## CaPbMgTe3 [P3m1], (11-20) surface
r2SCAN results
E_surf: 0.48 J m-2

## Hf2Pt2SnGe [R3m], (01-15) surface
r2SCAN+rVV10 results
remark: may be polar
E_surf: 2.22 J m-2

## Ni₃MgB (1 1 0) surface [Pm3̄m]
r2SCAN+rVV10 results
E_surf: 2.32 J m-2

## Sn₄Ni₅Zr₄ (1 1 1) surface [P4̄3m]
r2SCAN results
E_surf: 1.79 J m-2

## Rh₂Sc₅ (2 0 1̄) surface [C2/c]
r2SCAN results
E_surf: 1.41 J m-2

## Zn3CoSe4 [I-42m], (001) surface
r2SCAN results
E_surf: 0.61 J m-2

## Au₂Cu₂O₃ (1 0 1) surface [I4₁/amd]
r2SCAN results
remark: may be polar
E_surf: 0.88 J m-2

## Ta₂Ga₂PbSr₃O₁₂ (21̄1̄3) surface [R3̄]
r2SCAN results
E_surf: 1.32 J m-2

## Ti₃BN (6 0 1̄) surface [C2/m]
r2SCAN results
E_surf: 2.54 J m-2

## Ba3Cu4Si2 [Cmmm], (201) surface
r2SCAN results
E_surf: 0.58 J m-2

## CaY3MgInSe8 [Pmc21], (111) surface
r2SCAN+rVV10 results
E_surf: 0.67 J m-2

## Fe₄ZrSi₂ (1 2 0) surface [Pnnm]
r2SCAN results
E_surf: 2.14 J m-2

## Al₄CuTi₅ (1 3 0) surface [P4/m]
r2SCAN results
E_surf: 1.76 J m-2

## ZrLi₂TeO₆ (011̄5) surface [R3]
r2SCAN results
E_surf: 1.42 J m-2

## Zr3C2O2 [R-3m], (0001) surface
r2SCAN results
E_surf: 0.42 J m-2

## AgAc₅S₄ (1 1 0) surface [P4/mmm]
r2SCAN+rVV10 results
E_surf: 0.77 J m-2